Simulation summary

## copper gold niobium telluride CuAu2NbTe4 [P-42m, #111], temperature: 600, bands: hse06, carriers: electrons, doping: 19
strained cells' stresses (r2SCAN) results
longitudinal modulus, as AMSET was given it: 58 GPa

## Ru2HfSi [Fm-3m]
hybrid DFT (HSE06) results
strongest Raman line above 50 cm⁻¹ in HSE06: 255 cm⁻¹
highest vibration at Γ, without the longitudinal shift, in HSE06: 255 cm⁻¹

## half-Heusler NbIrGe [F-43m, #216], temperature: 300, grain: 20, mass of: Nb, mass: 50.9
Boltzmann equation in r2SCAN+rVV10, with Nb's mass set to 50.9 results
mean lattice thermal conductivity at 300 K by the Boltzmann equation in r2SCAN, with one element's mass changed: 39.32 W/(m K)
lattice thermal conductivity in its best direction at 300 K by the Boltzmann equation in r2SCAN, with one element's mass changed: 39.32 W/(m K)
lattice thermal conductivity in its worst direction at 300 K by the Boltzmann equation in r2SCAN, with one element's mass changed: 39.32 W/(m K)
ratio of the best direction's lattice thermal conductivity to the worst's at 300 K by the Boltzmann equation in r2SCAN, with one element's mass changed: 1.00
mean lattice thermal conductivity with one isotope of each element at 300 K by the Boltzmann equation in r2SCAN, with one element's mass changed: 40.33 W/(m K)
mean width of the phonons, as a share of their frequency, at 300 K by the Boltzmann equation in r2SCAN, with one element's mass changed: 0.35 %

## palladium lead antimonide Pd3Pb2Sb [P63/mmc, #194], (10-10) surface
DFT-PBEsol results
surface energy: 0.82 J/m2

## Zn2AuInSn2Te8 [P-4, #81]
r2SCAN+rVV10 results
magnetic moment: 0.00 μB/atom

## SiO2 (silica) [Fddd, #70]
DFT (r2SCAN) results
density: 2.89 g/cm³
energy above competing phases: 16 meV/atom
cohesive energy: 6.46 eV/atom
expt.: SiO2 (amorphous, fused quartz): density 2200 kg/m³ (298 K); SiO2 (phase not stated): cohesive energy 1864.9 kJ/mol, or 6.4428 eV per atom (enthalpy of atomisation at 298 K)

## Cu2In6O5Br5 [Cmcm, #63]
DFT (r2SCAN) results
width of the clear window above the lowest plasmon: 0.00 eV
width of the hyperbolic range of photon energy: 1.17 eV
chroma C*: 27
lightness L*: 48
redness a*: -4
yellowness b*: 27

## Ag2ZnSiTe4 [Pc], temperature: 600, bands: hse06, carriers: electrons, doping: 19
r2SCAN's bands fitted to HSE06's (with spin-orbit coupling) results
band gap of the bands used, in HSE06 with spin-orbit coupling: 1.43 eV

## SrCu2S2 [P-3m1]
hybrid DFT (HSE06) results
calculated least direct gap: 2.17 eV
density: 4.90 g/cm³
energy above competing phases: 13 meV/atom

## BaAgBiSe3 [P21/m]
r2SCAN+rVV10 results
bulk modulus: 42 GPa

## spinel magnesium scandium sulfide, temperature: 300
hybrid DFT (HSE06) results
lattice thermal conductivity along c at 300 K by the Boltzmann equation in HSE06: 10.74 W/(m K)

## ottemannite tin sesquisulfide [Pnma, #62]
r2SCAN+rVV10 results
bulk modulus: 30 GPa

## strontium gallium oxide Sr2Ga2O5 [Ima2, #46]
hybrid DFT (HSE06) results
calculated least direct gap: 3.46 eV
density: 5.50 g/cm³
energy above competing phases: 45 meV/atom

## gallium niobium oxide Ga2Nb4O13 [C2/m, #12]
DFT (r2SCAN) results
calculated band gap: 3.12 eV

## PbTeO3 (lead tellurite) [P21/c, #14]
DFT (r2SCAN) results
calculated band gap: 3.39 eV

## Co-Pt compound Co2Pt [Cmcm, #63], (010) surface
DFT (r2SCAN) results
work function: 4.97 eV

## chromium tungsten molybdenum sulfide CrWMo2S8 [Cmcm, #63]
HSE06+D3 results
formation energy: -0.81 eV/atom

## GaN (gallium nitride) [P63cm, #185]
DFT (r2SCAN) results
magnetic moment: 0.00 μB/atom

## strontium cadmium oxide SrCdO2 [R-3m, #166]
HSE06 with spin-orbit coupling where it matters, at 300 K results
density-of-states mass of the electrons in HSE06: 0.29 mₑ

## TlNbO2F2 [Pc, #7]
hybrid DFT (HSE06) results
calculated band gap: 4.16 eV

## Cu3TaTe2Se2 [Cmm2, #35], temperature: 900, bands: hse06, carriers: electrons, doping: 19
phonons at Γ and the response to a field (r2SCAN) results
static permittivity, as AMSET was given it: 7.8
polar phonon's effective energy: 24 meV

## Sc2MgTiB4N2 [R-3m, #166], spin-orbit: if heavy
DFT (r2SCAN) results
resistivity at 300 K of a square wire 8 nm wide in r2SCAN, with any correction for spin-orbit coupling: 24.6 μΩ cm

## Ti2Nb3Co4CuGe5 [C2, #5]
Boltzmann equation in r2SCAN results
share of the lattice thermal conductivity that is tunnelling between modes at 300 K by the Boltzmann equation in r2SCAN: 1.62 %
ratio of the best direction's lattice thermal conductivity to the worst's at 300 K by the Boltzmann equation in r2SCAN: 1.15
lattice thermal conductivity in its worst direction at 300 K by the Boltzmann equation in r2SCAN: 16.92 W/(m K)
mean width of the phonons, as a share of their frequency, at 300 K by the Boltzmann equation in r2SCAN: 0.36 %
mean lattice thermal conductivity in r2SCAN at 300 K: 18.1 W/(m K)

## Cs2In2Sb2I [Immm, #71], (107) surface
r2SCAN+rVV10 results
surface energy: 0.28 J/m2